First-principles data

chlorinated monoclinic HfO2(-111) surface with 2.3 terminal and 6.9 bridging Cl atoms per nm², reaction Cl* + Hf(MeCp)2Me(OMe) → OMe* + Hf(MeCp)2MeCl (Hf(MeCp)2Me(OMe) = methoxo(methyl)bis(methylcyclopentadienyl)hafnium), 1.31 nm² surface unit cell, gas-phase pressure of 10 Pa; transition-state theory on HSE06-D3(BJ)//r²SCAN+rVV10 (remark: r2SCAN+rVV10 missed its lab check on sticking probabilities; includes the strain of a crowded layer; with estimated vibrations); log₁₀ of the net reaction rate per surface site (s⁻¹) at 150 °C, side reactions ignored -18.1; log₁₀ of the net reaction rate per surface site (s⁻¹) at 250 °C, side reactions ignored -15.5; log₁₀ of the net reaction rate per surface site (s⁻¹) at 350 °C, side reactions ignored -13.6; log₁₀ of the net reaction rate per surface site (s⁻¹) at 450 °C, side reactions ignored -12.3
tungsten (110) surface with an ordered (2×1) oxygen adlayer in three-fold hollows at half-monolayer coverage, reaction Mo(CO)6 → Mo(CO)5* + CO*, 1.13 nm² surface unit cell; r²SCAN+rVV10 (remark: this method missed its lab check on barriers; a bond of the adsorbed molecule is much longer than in the gas); activation energy Ea referenced to the adsorbed state 0.24 eV
Cu(100) bearing 0.5 ML of fourfold-hollow Cl in a centred (2×2) arrangement, reaction Ru(tmm)(CO)3 → C7H5O3Ru* + H* (by C-H scission, on the surface's metal atoms; Ru(tmm)(CO)3 = tricarbonyl(trimethylenemethane)ruthenium), 1.01 nm² surface unit cell; r²SCAN+rVV10; QTAIM charge of the reacting C atom at the transition state -0.33 e; QTAIM charge of the reacting H atom at the transition state -0.08 e
clean (0001) surface of ruthenium, bis(cyclopentadienyl)nickel adsorbed on a full inhibitor layer of (dimethylamino)trimethylsilane (bound by SiMe3(NMe2) → SiC5H14N* + ½ H2; 1.9 per nm²), less one molecule per cell,, 1.57 nm² surface unit cell, gas-phase pressure of 10 Pa; transition-state theory on optB88-vdW//r²SCAN+rVV10 (remark: not checked against measurements; with estimated vibrations); log10 of the fractional coverage of physisorbed or chemisorbed intact molecules in equilibrium with the gas at 250 °C, not counting reactions 0.0
O-MoO2Br*-bearing amorphous WO3 surface (4.1 OH per nm², representing native WOx) formed by O-H* + MoO2Br2 → O-MoO2Br* + HBr, reaction MoO2Br* + H2 → MoHO2* + HBr, 1.46 nm² surface unit cell, gas-phase pressure of 10 Pa; transition-state theory on HSE06-D3(BJ)//r²SCAN+rVV10 (remark: not checked against measurements; one patch of a glass that a learned potential made); Arrhenius activation energy at 250 °C, relative to the adsorbed state 0.94 eV; log10 of the surface reaction rate constant relative to the adsorbed state, k in s⁻¹, T = 250 °C 1.0; log10 kr (reverse reaction, kr in s⁻¹) at 250 °C 10.8; activation energy from the local Arrhenius slope for gaseous product desorption at 250 °C 0.35 eV; log10 k in s⁻¹ for the product desorption step at 250 °C 10.8; log10 of the reaction probability per surface collision at 250 °C -11.3
bare (100) face of TiN, reaction [C4H9S]* + GaCl3 → Cl* + [C4H9S]GaCl2 at a full inhibitor layer of butanethiol (bound by BuSH → C4H9S* + ½ H2; 5.6 per nm²), less one molecule per cell,, 1.78 nm² surface unit cell, gas-phase pressure of 10 Pa; transition-state theory on r²SCAN+rVV10 (remark: not checked against measurements; in the adsorbed product the ligand only bridges to the surface; the reference layer relaxed to a lower form; with estimated vibrations); activation energy from the local Arrhenius slope for gaseous product desorption at 250 °C 1.27 eV; log10(ν_des / s⁻¹) of the gaseous product at 250 °C 19.6; log10 k in s⁻¹ for the product desorption step at 250 °C 7.4
amorphous SiO2 with 4.1×10¹⁴ OH/cm², reaction Ru(tmm)(CO)3 → Ru(tmm)(CO)2* + CO (Ru(tmm)(CO)3 = tricarbonyl(trimethylenemethane)ruthenium) at a full inhibitor layer of (dimethylamino)dimethyl(octyl)silane (bound by SiMe2(nOct)(NMe2) + H* → SiC10H23* + C2H7N; 2.8 per nm²), 1.45 nm² surface unit cell, gas-phase pressure of 10 Pa; transition-state theory on HSE06-D3(BJ)//r²SCAN+rVV10 (remark: not checked against measurements; from a constrained structure, not a true saddle; one patch of a glass that a learned potential made; the final products' energy is unknown; the slab has a lower form; with estimated vibrations); log₁₀ of the net reaction rate per surface site (s⁻¹) at 150 °C, side reactions ignored -45.2; log₁₀ of the net reaction rate per surface site (s⁻¹) at 250 °C, side reactions ignored -36.9; log₁₀ of the net reaction rate per surface site (s⁻¹) at 350 °C, side reactions ignored -31.2
amorphous Al2O3 with 7.2×10¹⁴ OH/cm², reaction O-H* + SiH4 → O-SiH3* + H2, 1.11 nm² surface unit cell, gas-phase pressure of 10 Pa; transition-state theory on optB88-vdW//r²SCAN+rVV10 (remark: r2SCAN+rVV10 missed its lab check on sticking probabilities; a higher saddle may lie on the way; an unconfirmed saddle; an upper limit; from a constrained structure, not a true saddle; includes a surface proton's move; one patch of a glass that a learned potential made; other bonds change too; the slab has a lower form); log10 of the surface reaction rate constant relative to the adsorbed state, k in s⁻¹, T = 250 °C 4.4